Calculated properties

monoclinic HfO2 (P21/c), vacancy of Hf, net spin 0 μB at charge 0 and 1 μB at charge -1 by r²SCAN + one-dimensional multiphonon theory with HSE06 coupling (remark: a lower electronic state was found; the carrier changes its orbital on the way; one vibration describes it poorly; the host also self-traps holes; other routes probably dominate; such values missed their lab check badly, and real capture can be far faster) => σp(T = 300 K) for direct multiphonon capture of a hole at a defect of charge -1 9.8e-16 cm²
wurtzite gallium nitride (P6_3mc, #186), vacant nitrogen site complexed with substitutional scandium on the gallium site (Va_N–Sc_Ga), net spin 0 μB at charge +3 and 1 μB at charge +2, in a metastable form at charge +3 by DD-r²SCAN + one-dimensional multiphonon theory with HSE06 coupling (remark: the pair isn't bound at some charges; the repulsion is overstated; such values missed their lab check badly, and real capture can be far faster) => σp(T = 300 K) for direct multiphonon capture of a hole at a defect of charge +2 1e-19 cm²
diamond cubic silicon, copper interstitial (Cu_i), net spin 0 μB at charge +1 and 1 μB at charge 0 by HISS + one-dimensional multiphonon theory with HSE06 coupling (remark: depends on the cell's size; other routes probably dominate; such values missed their lab check badly, and real capture can be far faster) => direct MPE electron capture cross section at 300 K (initial charge +1) 4.8e-15 cm²
IGZO (P2/m, #10), gallium self-interstitial (Ga_i), with its cations ordered, net spin 0 μB at charge +3 and 1 μB at charge +2, in a metastable form at charge +3 by DD-r²SCAN + one-dimensional multiphonon theory with HSE06 coupling (remark: the same atoms are lower as another defect; one charge is never the lowest (negative U); from an extrapolated curve; near or past the s-wave limit, so it only shows fast capture; such values missed their lab check badly, and real capture can be far faster) => direct MPE electron capture cross section at 300 K (initial charge +3) 1.9e-11 cm²
wurtzite aluminum nitride (P6_3mc, #186), nitrogen-on-aluminum antisite defect (N_Al), net spin 1 μB at charge +3 and 0 μB at charge +2, in a metastable form at charge +2 by HSE06 + one-dimensional multiphonon theory (remark: the repulsion is overstated; such values missed their lab check badly, and real capture can be far faster) => σp(T = 300 K) for direct multiphonon capture of a hole at a defect of charge +2 5.3e-21 cm², σp(T = 150 K) for direct multiphonon capture of a hole at a defect of charge +2 1.3e-22 cm², σp(T = 450 K) for direct multiphonon capture of a hole at a defect of charge +2 3e-20 cm², Cp (300 K, direct multiphonon capture, defect charge q = +2 before capture) 4.9e-14 cm³/s, thermal activation energy of σp near 300 K, hole capture by the defect in charge state +2 0.12 eV
β-silicon nitride, substitutional rhodium on the silicon site (Rh_Si), net spin 0 μB at charge -3 and 1 μB at charge -4 by HISS + one-dimensional multiphonon theory with HSE06 coupling (remark: one charge is never the lowest (negative U); the spin is unsure; an unsure charge correction; the repulsion is overstated; such values missed their lab check badly, and real capture can be far faster) => direct MPE electron capture cross section at 300 K (initial charge -3) 2.2e-23 cm²
alpha-alumina, vacant oxygen site (Va_O), net spin 1 μB at charge -1 and 0 μB at charge -2 by HSE06 + one-dimensional multiphonon theory (remark: one charge is never the lowest (negative U); such values missed their lab check badly, and real capture can be far faster) => direct MPE electron capture cross section at 300 K (initial charge -1) 5.9e-22 cm², direct MPE electron capture cross section at 150 K (initial charge -1) 1e-23 cm², direct MPE electron capture cross section at 450 K (initial charge -1) 6.2e-21 cm², direct multiphonon rate coefficient for electron capture at T = 300 K into the defect with initial charge q = -1 1.1e-14 cm³/s, Ea of the electron capture cross section around 300 K, defect initially in charge state -1 0.16 eV
4H-silicon carbide, tantalum interstitial (Ta_i), net spin 0 μB at charge +3 and 1 μB at charge +2 by r²SCAN + one-dimensional multiphonon theory with HSE06 coupling (remark: from an extrapolated curve; other routes probably dominate; such values missed their lab check badly, and real capture can be far faster) => direct MPE electron capture cross section at 300 K (initial charge +3) 3.3e-22 cm²
α-quartz silica, substitutional aluminum on the silicon site (Al_Si), net spin 1 μB at charge 0 and 0 μB at charge -1 by HSE06 + one-dimensional multiphonon theory (remark: near or past the s-wave limit, so it only shows fast capture; depends on where the coupling is taken; such values missed their lab check badly, and real capture can be far faster) => σp(T = 300 K) for direct multiphonon capture of a hole at a defect of charge -1 2.7e-13 cm², σp(T = 150 K) for direct multiphonon capture of a hole at a defect of charge -1 5e-13 cm², σp(T = 450 K) for direct multiphonon capture of a hole at a defect of charge -1 2.1e-13 cm², Cp (300 K, direct multiphonon capture, defect charge q = -1 before capture) 1.5e-06 cm³/s, thermal activation energy of σp near 300 K, hole capture by the defect in charge state -1 -0.02 eV
monoclinic zirconia, substitutional sulfur on the oxygen site (S_O), on the O site with 3 Zr neighbours at a mean 2.09 Å, net spin 1 μB at charge +1 and 0 μB at charge 0 by DD-r²SCAN + one-dimensional multiphonon theory with HSE06 coupling (remark: it has rearranged away from the named sites; one charge is never the lowest (negative U); the host also self-traps holes; depends on where the coupling is taken; such values missed their lab check badly, and real capture can be far faster) => σp(T = 300 K) for direct multiphonon capture of a hole at a defect of charge 0 1.1e-17 cm²
zinc-blende Si0.5Ge0.5 (F-43m, #216), substitutional palladium on the silicon site (Pd_Si), an ordered alloy, net spin 0 μB at charge 0 and 1 μB at charge -1 by HSE06 + one-dimensional multiphonon theory (remark: the same atoms are lower as another defect; the spin is unsure; from an extrapolated curve; such values missed their lab check badly, and real capture can be far faster) => direct MPE electron capture cross section at 300 K (initial charge 0) 3e-18 cm², direct MPE electron capture cross section at 150 K (initial charge 0) 9.4e-20 cm², direct MPE electron capture cross section at 450 K (initial charge 0) 1.3e-17 cm², direct multiphonon rate coefficient for electron capture at T = 300 K into the defect with initial charge q = 0 6.1e-11 cm³/s, Ea of the electron capture cross section around 300 K, defect initially in charge state 0 0.11 eV
zircon-type hafnium silicate, substitutional aluminum on the silicon site (Al_Si), net spin 1 μB at charge 0 and 0 μB at charge -1 by r²SCAN + one-dimensional multiphonon theory with HSE06 coupling (remark: the same atoms are lower as another defect; from an extrapolated curve; near or past the s-wave limit, so it only shows fast capture; such values missed their lab check badly, and real capture can be far faster) => σp(T = 300 K) for direct multiphonon capture of a hole at a defect of charge -1 2.7e-13 cm²
β-gallium oxide, substitutional platinum on the gallium site (Pt_Ga), on the Ga site with 6 O neighbours at a mean 2.00 Å, net spin 0 μB at charge +1 and 1 μB at charge 0 by HSE06 + one-dimensional multiphonon theory (remark: other routes probably dominate; such values missed their lab check badly, and real capture can be far faster) => direct MPE electron capture cross section at 300 K (initial charge +1) 4.5e-18 cm², direct MPE electron capture cross section at 150 K (initial charge +1) 3e-18 cm², direct MPE electron capture cross section at 450 K (initial charge +1) 6.9e-18 cm², direct multiphonon rate coefficient for electron capture at T = 300 K into the defect with initial charge q = +1 1e-10 cm³/s, Ea of the electron capture cross section around 300 K, defect initially in charge state +1 0.03 eV
ZB gallium arsenide, substitutional phosphorus on the gallium site (P_Ga), net spin 1 μB at charge +1 and 0 μB at charge 0, in a metastable form at charge 0 by HSE06 + one-dimensional multiphonon theory (remark: the same atoms are lower as another defect; other routes probably dominate; such values missed their lab check badly, and real capture can be far faster) => direct MPE electron capture cross section at 300 K (initial charge +1) 9.6e-15 cm², direct MPE electron capture cross section at 150 K (initial charge +1) 3.2e-15 cm², direct MPE electron capture cross section at 450 K (initial charge +1) 1.5e-14 cm², direct multiphonon rate coefficient for electron capture at T = 300 K into the defect with initial charge q = +1 4.5e-07 cm³/s, Ea of the electron capture cross section around 300 K, defect initially in charge state +1 0.04 eV
ordered Hf0.5Zr0.5O2 (Pc, #7), substitutional manganese on the hafnium site (Mn_Hf), net spin 2 μB at charge +1 and 3 μB at charge 0 by HSE06 + one-dimensional multiphonon theory (remark: the spin is unsure; may be a broken-symmetry spin state; the host also self-traps holes; such values missed their lab check badly, and real capture can be far faster) => σp(T = 300 K) for direct multiphonon capture of a hole at a defect of charge 0 7.5e-15 cm², σp(T = 150 K) for direct multiphonon capture of a hole at a defect of charge 0 1.1e-14 cm², σp(T = 450 K) for direct multiphonon capture of a hole at a defect of charge 0 5.7e-15 cm², Cp (300 K, direct multiphonon capture, defect charge q = 0 before capture) 5.5e-08 cm³/s, thermal activation energy of σp near 300 K, hole capture by the defect in charge state 0 -0.02 eV